Simulation summary

## vacuum-separated ZrO2 (010) slab containing 6 cation planes and constructed from the non-centrosymmetric orthorhombic structure (space group Pca2_1), polarization ∥ c, clean 2 × 1 supercell (54 Å²), 1 Ge in place of Zr, outermost cation layer
one-shot HSE06 on r²SCAN+rVV10 orbitals and geometries results
remark: not checked against measurements
Ge dopant formation energy with rutile GeO2 as source and monoclinic ZrO2 as sink: -0.318 eV per Ge